DFT results

Within LDA (VWN), LuScZnIn (I4/mmm, tetragonal) (remark: doubtful: it includes the strain energy of another functional's geometry) is found to have an energy relative to the composition-weighted average of Sc2ZnIn and Lu2ZnIn in their P4/mmm forms of 6.156 meV per atom.